Calculated properties

According to r2SCAN-D4//ωB97X-D3(BJ), electron ionization of gaseous HfCl4(PH3) with neutral loss of HfCl4 to leave PH3⁺ and 2 free electrons (remark: not checked against measurements) has a thermodynamic threshold (T = 0 K) of 10.06 eV.
At the transition-state theory on rev-vdW-DF2//r2SCAN+rVV10 level, the reaction [C7H7N]H* + HfCl4 → [C7H7N]HfCl3* + HCl at a full inhibitor layer of p-toluidine (bound by toluidine → C7H8N* + ½ H2; 2.0 per nm²) on bare W(110) (1.48 nm² cell, gas at 10 Pa) (remark: not checked against measurements; with estimated vibrations) shows an activation energy of the reaction from the adsorbed state, from the local Arrhenius slope at 250 °C of 1.70 eV, a log10 of the rate constant from the adsorbed state in s⁻¹ at 250 °C of -3.3, a decadic logarithm of the reverse reaction rate constant, k in s⁻¹, at 250 °C of 11.5 and a log10 of the probability of reaction per gas-surface collision at 250 °C of -11.1.
At the DFT-r2SCAN level, an In atom (bonded to 6 O; 3.86 Å from the defect) at an O vacancy (charge 0; the missing O was bonded to 1 In, 1 Ga and 2 Zn; nearest metals In at 1.5 Å, Ga at 1.8 Å, Zn at 1.8 Å, Zn at 2.8 Å and Ga at 3.7 Å) in amorphous oxide with a metal composition of In:Ga:Zn = 2:1:1 (remark: such values missed their lab check, which had only other elements; a learned potential made the glass) shows a ¹¹⁵In NQCC (C_Q) of 148 MHz and a quadrupole asymmetry parameter η of 0.32.
According to PBEsol on HSE06 geometries, N on O's site next to a vacancy of O in monoclinic HfO2 (space group P21/c) (charge 0, spin 1/2, on the O site with 4 Hf at a mean 2.20 Å and the O site with 3 Hf at a mean 2.08 Å, about C1 symmetry, nucleus: Hf with 6 O at 2.03 to 2.23 Å, with the most spin) (remark: hardly checked against measurements for such a metal; the orbital term is left out, and may be large; the isotropic part lacks core polarization) has an A_iso(¹⁷⁷Hf) of 180 MHz and an axial part (A∥ − A_iso)/2 of the ¹⁷⁷Hf hyperfine tensor of 13.5 MHz.
According to DFT-r2SCAN, an additional H atom in a-TiN (avg. over cells, w/o ZPE) (remark: not checked against measurements; a learned potential made the glass) has an E_sol (most stable site, per atom, vs. H2 gas) of -0.71 eV.
According to r2SCAN+rVV10, SnCl4 adsorbed on H-capped germanium (100)-(2×1) surface, one H on each atom of the dimers (1.28 nm² periodic slab model) has a closest Sn···H contact, Sn of the molecule to H of the surface of 2.94 Å.
At the ωB97M-V//ωB97X-D3(BJ) level, the gas-phase dissociative ionization e⁻ + PH2Et → PHEt⁺ (rearranged) + H + 2 e⁻ (remark: not checked against measurements) shows a thermodynamic threshold (T = 0 K) of 11.28 eV.
At the transition-state theory with Eckart tunneling on ωB97M-V//ωB97X-D3(BJ) level, the gas-phase reaction MoO2Br2 + SiF(OH)(OSiH3)2 → MoO2(OSiF(OSiH3)2)Br + HBr (second reactant: a molecular model of a silanol beside a fluoride; surface modeled: silica) (remark: not checked against measurements) shows a log10 of the bimolecular rate constant in cm³/(molecule·s) at 100 °C (high-pressure limit) of -23.0, a log10 of the bimolecular rate constant in cm³/(molecule·s) at 200 °C (high-pressure limit) of -21.8, a log10 of the bimolecular rate constant in cm³/(molecule·s) at 300 °C (high-pressure limit) of -21.0 and a log10 of the bimolecular rate constant in cm³/(molecule·s) at 400 °C (high-pressure limit) of -20.4.